Simulation summary

- amorphous (B₂O₃)₀.₃₉₂(Al₂O₃)₀.₂₇₅(SiO₂)₀.₃₃₃: r2SCAN+rVV10 (remark: a learned potential made the glass) material density 2.27 g/cc
- amorphous Hf61Si24Zr15 oxynitride with 23% N: r2SCAN+rVV10 (remark: a learned potential made the glass) material density 7.45 g/cc
- amorphous In₁₈Ag₁₄Te₆₈: r2SCAN+rVV10 (remark: a learned potential made the glass) material density 6.25 g/cc
- amorphous Ga29Se71: r2SCAN+rVV10 (remark: a learned potential made the glass) material density 4.576 g/cc, Young's modulus E 24.681 GPa, average coordination number Z 2.857, average distance between bonded atoms 2.422 Å, ΔE_form -0.392 eV atom⁻¹